Simulation summary

Ca₅Zn₃ (space group I4/mcm), dilute Cu impurity by DFT-r2SCAN (remark: it replaces Zn; with a chemical potential of -0.51 eV for the replaced atom) -> solution enthalpy referenced to the pure solute element -0.21 eV
AgHg₂GaS₄ (space group I4̄2m), V_Ga defect, Δμ at the growth limit of lowest defect ΔH_f by r2SCAN with HSE06 band edges (remark: further charges may be stable) -> E_form (E_F at midgap) 1.64 eV
monoclinic Sr₂ZnWO₆, F_O defect, crystallographic site 4e, x/a = 0.31, y/b = 0.24, z/c = 0.03 by DFT-HSE06 (remark: further charges may be stable; The perfect crystal gains by a distortion that a defect or a carrier set off in another calculation, so it is probably unstable at 0 K, and these numbers are for the undistorted form) -> ε(+/0) − E_v 3.89 eV, E_c − ε(+/0) 0.69 eV
delta-AuSn (space group P63/mmc), (10-10) surface, ending in Sn over 2 Au by DFT-r2SCAN -> work function 4.32 eV